When an N vacancy near the interface of SiO2 on polar GaN surfaces (0.7 Å into the GaN from interface 2, the N face, (000-1), of GaN against SiO2, total charge +2, reaction: H in the N vacancy → the vacancy + H on a nearby anion) is calculated with DFT-r2SCAN (remark: one path at one site in one model; may include a change elsewhere in the stack; not checked against measurements), the forward reaction barrier is 1.54 eV, the E_TS − E_FS is 1.87 eV and the energy change of the reaction (products minus reactants) is -0.33 eV.

When Si dangling-bond defect of the Si_2O≡Si type near the interface of HfSiO4 on Si(001) (0.7 Å into the Si from interface 1, the upper (001) face of Si against HfSiO4, total charge +1, reaction: Si-H + H in a bond of the channel → bare Si + H2) is calculated with DFT-r2SCAN (remark: one path at one site in one model; the reactants have a lower arrangement; the same calculation in HSE06 missed its lab check), the forward reaction barrier is 0.92 eV and the energy change of the reaction (products minus reactants) is 0.27 eV.

When a regular Sn-O bond near the interface of amorphous SiO2 on rutile SnO2(101) (0.8 Å into the rutile SnO2 from interface 1, total charge 0, reaction: Sn-O + H2 → Sn-H + H-O) is calculated with RPBE (remark: one path at one site in one model; the bonds that change differ from those named; not checked against measurements), the forward reaction barrier is 0.51 eV, the E_TS − E_FS is 1.57 eV and the energy change of the reaction (products minus reactants) is -1.06 eV.

When an O vacancy near the interface of HfO2/SiO2 on Si0.5Ge0.5(001) strained to Si (0.7 Å into the amorphous SiO2 from interface 1, the upper (001) face of Si0.5Ge0.5 against SiO2, total charge 0, reaction: Si-Si + H2O → Si-OH + H-Si) is calculated with RPBE (remark: one path at one site in one model; not checked against measurements), the forward reaction barrier is 0.71 eV, the E_TS − E_FS is 1.88 eV and the energy change of the reaction (products minus reactants) is -1.18 eV.

When a regular Al-O bond near the interface of Al2O3 on 4H-SiC(0001) (1.3 Å into the amorphous Al2O3 from interface 1, the Si face, (0001), of 4H-SiC against Al2O3, total charge 0, reaction: Al-O + H2 → Al-H + H-O) is calculated with r2SCAN+rVV10 (remark: one path at one site in one model; the bonds that change differ from those named; not checked against measurements), the forward reaction barrier is 1.21 eV, the E_TS − E_FS is 0.34 eV and the energy change of the reaction (products minus reactants) is 0.86 eV.

We ran RPBE on Si dangling-bond defect of the Si_2O≡Si type near the interface of HfO2 on Si(001) (0.6 Å into the Si from interface 2, the lower (001) face of Si against HfO2, total charge 0, reaction: Si-H + HF → Si-F + H2) (remark: one path at one site in one model; not checked against measurements) and found that its forward reaction barrier is 0.89 eV, its E_TS − E_FS is 2.17 eV and its energy change of the reaction (products minus reactants) is -1.27 eV.

We ran DFT-r2SCAN on oxygen vacancy near the Al2O3/Ge(001) interface (6.0 Å into the amorphous Al2O3 from interface 1, the upper (001) face of Ge against Al2O3, total charge +1, reaction: H in the O vacancy → the vacancy + H on a nearby anion) (remark: one path at one site in one model; a route with other bond changes is lower; not checked against measurements) and found that its forward reaction barrier is 3.04 eV and its E_TS − E_FS is 0.87 eV.

When a regular Si-O bond near the interface of SiO2 on Ge(001) (1.8 Å into the amorphous SiO2 from interface 1, total charge 0, reaction: Si-O + H2 → Si-H + H-O) is calculated with RPBE (remark: one path at one site in one model; may include a change elsewhere in the stack; not checked against measurements), the forward reaction barrier is 2.40 eV, the E_TS − E_FS is 1.15 eV and the energy change of the reaction (products minus reactants) is 1.26 eV.

We ran r2SCAN+rVV10 on an ordinary Si–O bond near the interface between the SiO2 film and the polar surfaces of Al0.25Ga0.75N (1.6 Å into the amorphous SiO2 from interface 1, the metal face, (0001), of Al0.25Ga0.75N against SiO2, total charge 0, reaction: Si-O + HF → Si-F + H-O) (remark: one path at one site in one model; may include a change elsewhere in the stack; not checked against measurements) and found that its forward reaction barrier is 1.60 eV, its E_TS − E_FS is 2.72 eV and its energy change of the reaction (products minus reactants) is -1.12 eV.

When a Ga DB (As_2O back-bonded) near Al2O3/In0.5Ga0.5As(001) with cation termination (0.5 Å into the In0.5Ga0.5As from interface 1, the upper cation-terminated (001) face of In0.5Ga0.5As against Al2O3, total charge 0, reaction: Ga-H → bare Ga + H on a nearby anion) is calculated with DFT-HSE06 (remark: one path at one site in one model; not checked against measurements), the forward reaction barrier is 1.24 eV, the E_TS − E_FS is 0.36 eV and the energy change of the reaction (products minus reactants) is 0.87 eV.

When an ordinary Si–O bond near the interface between the SiO2 film and the polar surfaces of 4H-SiC (model no. 3) (0.2 Å into the amorphous SiO2 from interface 1, the Si face, (0001), of 4H-SiC against SiO2, total charge 0, reaction: Si-O + H2 → Si-H + H-O) is calculated with HISS (remark: one path at one site in one model; not checked against measurements), the forward reaction barrier is 2.19 eV, the E_TS − E_FS is 2.07 eV and the energy change of the reaction (products minus reactants) is 0.12 eV.

When an O-vacancy defect near the HfO2(100) (orthorhombic)/SiO2 (amorphous) interface (5.0 Å into the amorphous SiO2 from interface 1, total charge 0, reaction: Si-Si + a free H atom → Si• + H-Si, or a bridge of H) is calculated with HISS (remark: one path at one site in one model; an end point may not be fully relaxed; may include a change elsewhere in the stack; the climb out of an intermediate well exceeds this barrier; more than one step, with one saddle converged; not checked against measurements), the forward reaction barrier is 0.06 eV.